According to PBEsol, a slab model of the (110) surface of CuAgLa2 (≈8 Å thick, Ag → Au substitution at the outermost Ag sites) has a mean distance to the nearest neighbour of 3.052 Å, a height between the outermost atoms of 5.274 Å and a distance from a replaced site to the nearest atom of the rest of the film of 3.031 Å.
At the BEEF-vdW level, a neutral V(Hf) center (6-fold site) in Hf3C2Si [#194] (36-atom supercell, elemental reference states) (remark: doubtful: it includes the strain energy of another functional's geometry) shows a formation energy of 7.34 eV.
At the HSEsol level, an atomically thin sheet of GaAuBrI3 [#1] (1L) shows a theoretical band gap of 3.31 eV.
At the r2SCAN level, the SnGaMn (001) surface [#139] (18.3 Å thick) shows a net magnetic moment of 1.20 μB/atom.